{"compound": "gas-phase ligand exchange Mo((CH3)3CN)2(N(CH3)2)2 + BH3 → MoH((CH3)3CN)2(N(CH3)2) + BH2N(CH3)2", "method": "ωB97X-D3(BJ)", "ΔrS(298 K, 1 bar) [J/(mol K)]": 9.5, "zero-point energy correction to the reaction enthalpy [kJ/mol]": 12.5}
{"compound": "α-Al2O3", "space_group": "R-3c", "system": "Ca on Al's site next to N on O's site, charge -1, spin 1/2, about C1 symmetry, nucleus: Al with 5 O at 1.87 to 1.99 Å and 1 N at 1.90 Å, 1.9 Å from the atom with the most spin", "method": "PBEsol on HSE06 geometries", "²⁷Al CQ [MHz]": -5.07, "spin density integrated over the atom's Voronoi cell [electrons]": 0.002}